Relaxed structures from a DFT study of the reaction O-H* + SiH2(NHtBu)2 → O-SiH2(NHtBu)* + tBuNH2 (first ligand exchange) on hydroxylated monoclinic HfO2(-111), with 2.3 terminal OH and 2.3 bridging OH per nm²

They can include metastable forms, forms that only their symmetry keeps from distorting, and reference structures, such as a clean host or a free molecule. Many lattices were held, and may come from another functional. Learned potentials proposed many of the starting structures, and made any amorphous part.

A slab (4 C, 23 H, 36 Hf, 1 N, 78 O and 1 Si atoms), relaxed in r2SCAN+rVV10 with the first 45 atoms held:
143
Lattice="11.8704 0 0 -4.9449 11.0328 0 0 0 30" pbc="T T F"
H 5.751 0.775 6.004
H 0.148 4.439 6
H 6.411 8.122 6.001
O 6.536 0.742 6.556
O 0.933 4.409 6.553
O 7.196 8.091 6.554
H 7.313 2.317 6.789
H 1.708 5.995 6.787
H -3.897 9.674 6.787
O 7.827 3.063 7.194
O 2.221 6.74 7.193
O -3.384 10.418 7.194
O 10.59 0.437 7.717
O 4.985 4.115 7.717
O -0.62 7.793 7.717
O 4.18 0.523 7.891
O -1.425 4.201 7.891
O 4.84 7.878 7.891
O 1.743 1.992 8.309
Hf 9.5 2.307 8.263
O 8.008 5.67 8.308
Hf 3.895 5.984 8.263
O 2.403 9.348 8.307
Hf -1.71 9.662 8.263
Hf 6.26 0.164 8.485
O 8.253 0.694 8.528
Hf 3.756 2.563 8.468
Hf 0.655 3.841 8.484
O 2.648 4.372 8.528
Hf -1.849 6.241 8.467
Hf 6.92 7.519 8.484
O -2.957 8.05 8.527
Hf 4.416 9.918 8.467
Hf 0.508 0.409 8.787
Hf 6.774 4.087 8.787
Hf 1.168 7.764 8.787
O 5.817 2.115 9.188
O 0.213 5.793 9.187
O 6.478 9.47 9.187
O -0.555 2.245 9.378
O 5.71 5.923 9.378
O 0.105 9.6 9.378
O 8.502 3.201 9.729
O 2.897 6.879 9.728
O -2.708 10.556 9.728
O 3.702 2.773 10.435
O -1.906 6.444 10.432
O 4.362 10.123 10.436
O 6.611 0.153 10.79
O 1.009 3.83 10.781
O 7.273 7.508 10.786
O 0.207 0.296 10.938
O 6.468 3.972 10.937
O 0.864 7.659 10.944
Hf 5.492 1.979 11.293
Hf -0.108 5.654 11.287
Hf 6.149 9.335 11.289
Hf -0.27 2.279 11.534
Hf 5.995 5.956 11.543
O 4.221 0.414 11.598
O -1.382 4.087 11.603
O 4.884 7.769 11.61
Hf 0.388 9.643 11.588
O 9.623 1.678 11.676
Hf 8.51 3.488 11.749
O 4.021 5.364 11.682
O -1.588 9.036 11.694
Hf -2.687 10.854 11.749
Hf 2.9 7.178 11.751
Hf 8.356 0.115 11.987
Hf 2.755 3.802 11.985
Hf -2.849 7.461 11.979
O 1.768 1.802 12.336
O 8.03 5.463 12.343
O 2.429 9.157 12.351
O 7.23 1.948 12.515
O 1.63 5.634 12.499
O -3.97 9.308 12.508
O 4.546 2.996 12.847
O -1.067 6.659 12.833
O 5.214 10.353 12.845
O -0.278 2.541 13.565
O 5.998 6.23 13.573
O 0.394 9.938 13.615
O 8.804 3.522 13.913
O 3.193 7.217 13.917
O -2.4 10.913 13.932
O 2.409 3.672 14.077
O -3.207 7.308 14.073
O 3.099 11.019 14.082
Hf 1.47 1.692 14.475
Hf 7.736 5.353 14.496
Hf 2.109 9.05 14.503
Hf -3.609 9.292 14.723
O 5.592 1.399 14.835
Hf 7.588 1.923 14.799
Hf 4.491 3.225 14.808
O -0.004 5.059 14.757
Hf 2 5.617 14.809
Hf -1.115 6.873 14.79
O 6.272 8.75 14.776
Hf 5.157 10.565 14.807
O 0.25 0.096 14.996
Hf -1.264 3.467 15.025
O 6.515 3.77 15
Hf 4.996 7.152 15.03
O 0.897 7.443 14.996
O -1.529 8.89 15.208
Hf -0.629 10.847 15.189
O 4.075 5.243 15.342
O 9.685 1.573 15.397
O 3.232 1.714 15.545
O -2.348 5.325 15.573
O 3.93 9.021 15.562
O 0.428 2.712 16.106
O 6.681 6.383 16.104
O 1.133 10.052 16.111
H 0.979 3.432 16.487
H 7.208 7.094 16.521
H 1.674 10.79 16.501
O 7.411 1.293 16.734
O -3.663 8.819 16.727
O 1.821 5.183 16.779
H 8.251 1.249 17.202
H 2.495 0.155 17.256
H 1.066 5.501 17.281
H -1.312 7.883 17.506
N -1.649 10.581 17.464
H 5.394 1.367 17.584
Si -2.358 8.936 17.676
H 3.86 2.211 17.946
C 4.599 1.498 18.321
H 0.746 9.962 18.509
C 3.928 0.181 18.7
H -2.804 8.787 19.083
H 5.064 1.931 19.211
H 2.089 1.162 19.31
C 0.009 10.237 19.265
H -0.469 9.323 19.634
C 2.844 0.492 19.737
H -2.6 10.627 20.102
H 0.526 10.698 20.11
H 3.292 1.004 20.593

A slab (4 C, 23 H, 36 Hf, 1 N, 78 O and 1 Si atoms), relaxed in r2SCAN+rVV10 with the first 45 atoms held:
143
Lattice="11.8704 0 0 -4.9449 11.0328 0 0 0 30" pbc="T T F"
H 5.751 0.775 6.004
H 0.148 4.439 6
H 6.411 8.122 6.001
O 6.536 0.742 6.556
O 0.933 4.409 6.553
O 7.196 8.091 6.554
H 7.313 2.317 6.789
H 1.708 5.995 6.787
H -3.897 9.674 6.787
O 7.827 3.063 7.194
O 2.221 6.74 7.193
O -3.384 10.418 7.194
O 10.59 0.437 7.717
O 4.985 4.115 7.717
O -0.62 7.793 7.717
O 4.18 0.523 7.891
O -1.425 4.201 7.891
O 4.84 7.878 7.891
O 1.743 1.992 8.309
Hf 9.5 2.307 8.263
O 8.008 5.67 8.308
Hf 3.895 5.984 8.263
O 2.403 9.348 8.307
Hf -1.71 9.662 8.263
Hf 6.26 0.164 8.485
O 8.253 0.694 8.528
Hf 3.756 2.563 8.468
Hf 0.655 3.841 8.484
O 2.648 4.372 8.528
Hf -1.849 6.241 8.467
Hf 6.92 7.519 8.484
O -2.957 8.05 8.527
Hf 4.416 9.918 8.467
Hf 0.508 0.409 8.787
Hf 6.774 4.087 8.787
Hf 1.168 7.764 8.787
O 5.817 2.115 9.188
O 0.213 5.793 9.187
O 6.478 9.47 9.187
O -0.555 2.245 9.378
O 5.71 5.923 9.378
O 0.105 9.6 9.378
O 8.502 3.201 9.729
O 2.897 6.879 9.728
O -2.708 10.556 9.728
O 3.7 2.767 10.434
O -1.903 6.449 10.435
O 4.357 10.113 10.433
O 6.611 0.146 10.782
O 1.007 3.832 10.784
O 7.269 7.512 10.796
O 0.208 0.296 10.938
O 6.469 3.978 10.943
O 0.865 7.65 10.937
Hf 5.493 1.98 11.292
Hf -0.113 5.658 11.293
Hf 6.147 9.336 11.299
Hf -0.269 2.28 11.536
Hf 0.389 9.632 11.538
O 4.224 0.413 11.608
O -1.382 4.093 11.608
Hf 5.99 5.964 11.582
O 4.884 7.766 11.618
O 9.624 1.682 11.666
Hf 8.51 3.491 11.741
O 4.018 5.358 11.68
O -1.592 9.04 11.671
Hf -2.697 10.854 11.748
Hf 2.913 7.168 11.759
Hf 8.363 0.116 11.979
Hf 2.756 3.793 11.98
Hf -2.851 7.473 11.983
O 1.771 1.799 12.343
O 8.035 5.477 12.334
O 2.421 9.143 12.351
O 7.235 1.949 12.497
O 1.634 5.63 12.512
O -3.974 9.308 12.525
O 4.548 3.004 12.842
O -1.059 6.69 12.842
O 5.204 10.36 12.837
O -0.276 2.541 13.559
O 5.973 6.21 13.625
O 0.364 9.885 13.571
O 8.8 3.513 13.899
O -2.401 10.887 13.91
O 3.215 7.195 13.951
O 2.434 3.658 14.075
O -3.19 7.329 14.087
O 3.071 11.021 14.063
Hf 1.465 1.688 14.496
Hf 7.734 5.333 14.461
Hf 2.111 9.031 14.488
O 5.584 1.385 14.742
O -0.009 5.067 14.713
Hf 7.581 1.923 14.784
Hf 4.489 3.21 14.809
Hf 1.989 5.598 14.788
Hf -1.117 6.88 14.807
O 6.235 8.739 14.755
Hf -3.613 9.291 14.762
Hf 5.132 10.586 14.815
O 0.246 0.093 14.923
Hf -1.259 3.472 15.02
O 6.504 3.753 14.99
O 0.9 7.438 15.021
Hf -0.609 10.82 15.039
Hf 4.995 7.18 15.175
O 9.649 1.575 15.389
O -1.583 8.915 15.379
O 4.052 5.234 15.454
O 3.877 9.056 15.523
O 3.256 1.661 15.572
O -2.335 5.324 15.551
O 0.399 2.694 16.079
O 6.807 6.308 16.08
O 1.068 10.06 16.095
H 0.92 3.467 16.462
H 7.387 6.996 16.452
H 1.585 10.824 16.478
O 7.309 1.307 16.719
O 1.648 4.909 16.691
O -3.984 8.915 16.779
H 5.758 10.404 16.979
H 8.12 1.259 17.234
H 2.441 4.828 17.226
H 2.724 7.361 17.365
Si 6.549 9.277 17.587
N 5.393 7.924 17.655
H 3.356 9.755 17.773
H 5.899 7.063 17.867
H 3.626 6.058 18.183
C 3.2 7.059 18.303
C 4.297 8.034 18.696
C 3.723 9.448 18.753
H 6.869 9.755 18.952
H 2.415 7.012 19.062
H 4.457 10.176 19.113
H 2.883 9.462 19.452
H 5.249 6.611 20.037
C 4.861 7.636 20.062
H 5.669 8.303 20.371
H 4.076 7.677 20.821

A slab (4 C, 23 H, 36 Hf, 1 N, 78 O and 1 Si atoms), relaxed in r2SCAN+rVV10 with the first 45 atoms held:
143
Lattice="11.8704 0 0 -4.9449 11.0328 0 0 0 30" pbc="T T F"
H 5.751 0.775 6.004
H 0.148 4.439 6
H 6.411 8.122 6.001
O 6.536 0.742 6.556
O 0.933 4.409 6.553
O 7.196 8.091 6.554
H 7.313 2.317 6.789
H 1.708 5.995 6.787
H -3.897 9.674 6.787
O 7.827 3.063 7.194
O 2.221 6.74 7.193
O -3.384 10.418 7.194
O 10.59 0.437 7.717
O 4.985 4.115 7.717
O -0.62 7.793 7.717
O 4.18 0.523 7.891
O -1.425 4.201 7.891
O 4.84 7.878 7.891
O 1.743 1.992 8.309
Hf 9.5 2.307 8.263
O 8.008 5.67 8.308
Hf 3.895 5.984 8.263
O 2.403 9.348 8.307
Hf -1.71 9.662 8.263
Hf 6.26 0.164 8.485
O 8.253 0.694 8.528
Hf 3.756 2.563 8.468
Hf 0.655 3.841 8.484
O 2.648 4.372 8.528
Hf -1.849 6.241 8.467
Hf 6.92 7.519 8.484
O -2.957 8.05 8.527
Hf 4.416 9.918 8.467
Hf 0.508 0.409 8.787
Hf 6.774 4.087 8.787
Hf 1.168 7.764 8.787
O 5.817 2.116 9.188
O 0.213 5.793 9.187
O 6.478 9.47 9.187
O -0.556 2.245 9.378
O 5.71 5.923 9.378
O 0.104 9.6 9.378
O 8.502 3.201 9.728
O 2.897 6.879 9.728
O -2.708 10.556 9.728
O 3.698 2.764 10.432
O -1.907 6.454 10.439
O 4.364 10.125 10.434
O 6.607 0.146 10.784
O 1.005 3.829 10.784
O 7.282 7.507 10.795
O 0.208 0.294 10.941
O 6.473 3.98 10.936
O 0.865 7.659 10.944
Hf 5.493 1.978 11.288
Hf -0.126 5.665 11.309
Hf 6.154 9.331 11.288
Hf -0.268 2.28 11.537
Hf 5.999 5.965 11.534
O 4.222 0.415 11.62
O -1.386 4.083 11.596
O 4.882 7.771 11.596
Hf 0.389 9.637 11.576
O 9.628 1.673 11.679
Hf 8.513 3.485 11.749
O 4.02 5.369 11.675
Hf 2.9 7.18 11.747
O -1.587 9.037 11.697
Hf -2.692 10.849 11.75
Hf 8.355 0.113 11.981
Hf 2.753 3.806 11.969
Hf -2.823 7.455 12.018
O 1.771 1.795 12.347
O 8.031 5.469 12.357
O 2.426 9.159 12.354
O 7.23 1.942 12.495
O 1.628 5.635 12.503
O -3.972 9.303 12.514
O 4.553 3.018 12.827
O 5.199 10.335 12.85
O -1.068 6.638 12.875
O -0.272 2.561 13.567
O 5.995 6.262 13.566
O 0.372 9.896 13.605
O 8.801 3.49 13.894
O 3.201 7.211 13.905
O -2.396 10.893 13.949
O 2.428 3.684 14.056
O -3.165 7.339 14.134
O 3.089 11.029 14.083
Hf 1.474 1.704 14.491
Hf 7.728 5.353 14.48
Hf 2.096 9.042 14.502
Hf -3.666 9.325 14.743
O 5.603 1.436 14.753
Hf 7.594 1.937 14.797
Hf 4.497 3.255 14.783
O 0.003 5.049 14.82
Hf 1.994 5.616 14.785
O 6.26 8.774 14.817
Hf 5.127 10.579 14.81
O 0.217 0.122 14.942
Hf -1.123 6.797 14.929
Hf -1.267 3.436 15.049
O 6.511 3.793 14.987
Hf 4.989 7.162 15.028
O 0.916 7.432 15.012
Hf -0.599 10.929 15.107
O 9.665 1.566 15.422
O 4.082 5.275 15.384
O -1.467 8.91 15.379
O 3.265 1.75 15.533
O 9.483 5.241 15.535
O 3.913 9.017 15.562
O 0.434 2.69 16.094
O 6.686 6.398 16.099
O 1.12 10.081 16.09
H 0.963 3.425 16.496
H 7.218 7.098 16.521
H 1.63 10.812 16.526
O 7.318 1.377 16.735
O 1.817 5.003 16.722
O -3.53 8.903 16.714
H -1.384 10.539 16.929
Si -1.934 8.988 17.113
H 2.653 4.938 17.193
H -0.103 7.541 17.244
H 8.111 1.352 17.279
N -1.112 7.352 17.27
H -1.662 4.586 17.669
H 0.06 5.016 17.908
H 8.435 6.155 18.072
C -0.946 5.089 18.326
C -1.357 6.547 18.53
H -1.956 9.358 18.562
C -2.841 6.582 18.885
H -3.201 7.589 19.099
H -0.962 4.568 19.288
H 0.56 7.043 19.411
C -0.504 7.129 19.66
H 8.864 5.966 19.773
H -0.738 8.18 19.838
H -0.676 6.575 20.588

A slab (4 C, 23 H, 36 Hf, 1 N, 78 O and 1 Si atoms), relaxed in r2SCAN+rVV10 with the first 45 atoms held:
143
Lattice="11.8704 0 0 -4.9449 11.0328 0 0 0 30" pbc="T T F"
H 5.751 0.775 6.004
H 0.148 4.439 6
H 6.411 8.122 6.001
O 6.536 0.742 6.556
O 0.933 4.409 6.553
O 7.196 8.091 6.554
H 7.313 2.317 6.789
H 1.708 5.995 6.787
H -3.897 9.674 6.787
O 7.827 3.063 7.194
O 2.221 6.74 7.193
O -3.384 10.418 7.194
O 10.59 0.437 7.717
O 4.985 4.115 7.717
O -0.62 7.793 7.717
O 4.18 0.523 7.891
O -1.425 4.201 7.891
O 4.84 7.878 7.891
O 1.743 1.992 8.309
Hf 9.5 2.307 8.263
O 8.008 5.67 8.308
Hf 3.895 5.984 8.263
O 2.403 9.348 8.307
Hf -1.71 9.662 8.263
Hf 6.26 0.164 8.485
O 8.253 0.694 8.528
Hf 3.756 2.563 8.468
Hf 0.655 3.841 8.484
O 2.648 4.372 8.528
Hf -1.849 6.241 8.467
Hf 6.92 7.519 8.484
O -2.957 8.05 8.527
Hf 4.416 9.918 8.467
Hf 0.508 0.409 8.787
Hf 6.774 4.087 8.787
Hf 1.168 7.764 8.787
O 5.817 2.115 9.188
O 0.213 5.793 9.187
O 6.478 9.47 9.187
O -0.555 2.245 9.378
O 5.71 5.923 9.378
O 0.105 9.6 9.378
O 8.502 3.201 9.729
O 2.897 6.879 9.728
O -2.708 10.556 9.728
O 3.692 2.758 10.435
O -1.903 6.463 10.429
O 4.368 10.119 10.432
O 6.609 0.154 10.778
O 1.002 3.821 10.77
O 7.278 7.52 10.799
O 0.203 0.294 10.933
O 6.476 3.971 10.941
O 0.856 7.653 10.935
Hf 5.488 1.983 11.286
Hf -0.115 5.649 11.285
Hf 6.158 9.339 11.298
Hf -0.275 2.277 11.524
Hf 6 5.955 11.545
Hf 0.394 9.631 11.548
O 4.229 0.414 11.622
O -1.391 4.085 11.583
O 4.892 7.763 11.616
O 9.61 1.678 11.671
O 4.026 5.349 11.665
Hf 2.909 7.151 11.739
O -1.579 9.052 11.719
Hf 8.512 3.491 11.765
Hf -2.688 10.881 11.767
Hf 8.354 0.114 11.972
Hf 2.739 3.793 11.987
Hf -2.844 7.475 11.986
O 1.738 1.806 12.347
O 8.044 5.474 12.346
O 2.442 9.14 12.311
O 7.209 1.936 12.533
O 1.631 5.619 12.47
O -3.946 9.347 12.527
O 4.555 3.015 12.833
O -1.082 6.639 12.829
O 5.195 10.357 12.833
O -0.327 2.559 13.552
O 5.995 6.188 13.575
O 0.405 9.884 13.591
O 8.778 3.511 13.928
O 3.227 7.171 13.906
O 2.433 3.672 14.085
O -3.18 7.333 14.079
O -2.344 10.993 14.078
O 3.06 10.997 14.063
Hf 2.18 8.994 14.442
Hf 7.758 5.352 14.499
Hf 1.318 1.776 14.561
O 6.271 8.733 14.702
Hf 7.562 1.908 14.784
Hf 4.513 3.287 14.78
O 0.006 5.077 14.789
Hf 1.987 5.64 14.845
Hf -1.111 6.854 14.79
O 0.874 7.464 14.826
Hf -3.615 9.301 14.787
Hf 5.141 10.555 14.796
O 5.464 1.403 14.877
O 0.211 0.07 14.953
O 6.504 3.764 14.991
Hf 5.029 7.143 15.036
Hf -1.231 3.451 15.112
Hf -0.541 10.683 15.137
O 9.58 1.536 15.403
O 4.092 5.223 15.396
O -1.547 8.865 15.425
O -2.348 5.329 15.589
O 3.956 8.994 15.55
O 3.117 1.957 15.877
O 0.324 2.645 16.028
O 1.241 9.953 16.045
O 6.696 6.383 16.095
H 7.208 7.146 16.48
H 1.741 10.704 16.454
O 7.929 8.719 16.713
O 7.252 1.319 16.751
O 1.874 5.82 16.816
H 8.077 1.294 17.248
H -3.15 8.647 17.253
H 2.594 5.481 17.354
H 5.278 0.871 17.474
Si 3.104 1.655 17.493
N 4.358 0.424 17.609
H 1.827 1.067 17.934
H -1.318 8.877 18.001
H 3.432 2.907 18.216
H 1.093 9.306 18.26
C -1.532 9.534 18.849
H -2.548 9.93 18.759
C -0.498 10.65 18.893
C 0.895 10.045 19.036
H 1.666 10.82 18.983
H -1.481 8.942 19.766
H 0.972 9.557 20.011
C 4.184 0.537 20.091
H 3.174 0.963 20.066
H 4.907 1.357 20.119
H -0.675 11.006 21.024
